Simulation summary

| Crystal | Symmetry | System | Functional | Remark | Defect formation energy [eV] |
|---|---|---|---|---|---|
| Mg2FeRh4Ge | P4/mmm | neutral Ge vacancy, 32-atom cell, from the pure elements | DFT (PBEsol) | - | 4.13 |
| hP16-WB₃ | - | neutral B vacancy (VB), 48-atom cell, B-rich | hybrid DFT (HSE06) | doubtful: it includes the strain energy of another functional's geometry | 2.56 |
| ordered Cd₀.₅Hg₀.₅S₀.₅Te₀.₅ | P3m1 | neutral Hg vacancy (VHg) (site 1 of 3), 36-atom cell, from the pure elements | DFT (r2SCAN) | - | 1.54 |
| Ir3 La2 Pd1 Si4 | P4̄m2 | neutral La vacancy (VLa), 30-atom cell, from the pure elements | DFT (PBEsol) | - | 4.67 |